First-principles data

compound, space group, system, theory, result, observed
magnesium antimonate, "P-31m, trigonal", -, r2SCAN+rVV10, crystallographic density D_x 5.82 g/cc; energy above the convex hull of competing phases 76 meV per atom; cohesive energy E_c 4.67 eV/atom, "MgSb2O6 (bystromite, P42/mnm): density = 5.7 g/cm³"
BaPd2Zn2, "Fddd, orthorhombic", -, r2SCAN, crystallographic density D_x 7.12 g/cc; energy above the convex hull of competing phases 34 meV per atom; cohesive energy E_c 3.18 eV/atom; N(E_F) 0.37 per eV per atom, -
Cu8Ge, "Cmcm, orthorhombic", -, r2SCAN+rVV10, crystallographic density D_x 9.19 g/cc; energy above the convex hull of competing phases 0 meV per atom; cohesive energy E_c 4.12 eV/atom; N(E_F) 0.25 per eV per atom, -
Al4SiC4, "Pnma, orthorhombic", -, r2SCAN, crystallographic density D_x 3.04 g/cc; cohesive energy E_c 5.70 eV/atom, "Al4SiC4 (hexagonal, P63mc): density = 3.03 g/cm³"
BaP2, P21/c, -, r2SCAN, crystallographic density D_x 4.06 g/cc; energy above the convex hull of competing phases -5 meV per atom; cohesive energy E_c 3.94 eV/atom, -
NdCoSi, "P4/nmm, tetragonal", -, r2SCAN, crystallographic density D_x 6.72 g/cc; energy above the convex hull of competing phases -59 meV per atom; N(E_F) 0.32 per eV per atom, -
Sc2Mn4Al3C3, C2/c, -, r2SCAN+rVV10, crystallographic density D_x 4.76 g/cc; energy above the convex hull of competing phases 7 meV per atom; cohesive energy E_c 5.14 eV/atom; N(E_F) 0.39 per eV per atom, -
rutile stannic oxide, "P4_2/mnm, tetragonal", no spin, r2SCAN+U, crystallographic density D_x 6.90 g/cc, SnO2 (P42/mnm): density = 6.95 g/cm³ (298 K)
NiGeF6, "R-3, rhombohedral", -, r2SCAN+U, crystallographic density D_x 4.43 g/cc; energy above the convex hull of competing phases -92 meV per atom, -
alpha-Ga4GeO8, "C2/m, monoclinic", -, r2SCAN, crystallographic density D_x 5.65 g/cc; energy above the convex hull of competing phases 1 meV per atom; cohesive energy E_c 4.94 eV/atom, -
CoSi3P3, "P2_1, monoclinic", -, r2SCAN, crystallographic density D_x 3.65 g/cc; energy above the convex hull of competing phases -6 meV per atom; cohesive energy E_c 4.45 eV/atom, -
Ba3Sm2WO9, "P-3m1, trigonal", -, r2SCAN, crystallographic density D_x 7.06 g/cc; energy above the convex hull of competing phases 31 meV per atom, -
Co2FeGe, "P4/mmm, tetragonal", -, r2SCAN, crystallographic density D_x 8.77 g/cc; energy above the convex hull of competing phases 50 meV per atom; cohesive energy E_c 4.65 eV/atom; N(E_F) 0.24 per eV per atom, -
YZr2Sn, Cmcm, -, r2SCAN+rVV10, crystallographic density D_x 6.36 g/cc; energy above the convex hull of competing phases -10 meV per atom; cohesive energy E_c 5.50 eV/atom; N(E_F) 0.50 per eV per atom, -
Mg6Ni16Si7, "Fm-3m, cubic", -, r2SCAN, crystallographic density D_x 6.05 g/cc; energy above the convex hull of competing phases -59 meV per atom; cohesive energy E_c 4.58 eV/atom; N(E_F) 0.58 per eV per atom, -
TiNbN2, "Pmmn, orthorhombic", -, r2SCAN, crystallographic density D_x 6.95 g/cc; energy above the convex hull of competing phases 83 meV per atom; cohesive energy E_c 6.73 eV/atom; N(E_F) 0.36 per eV per atom, -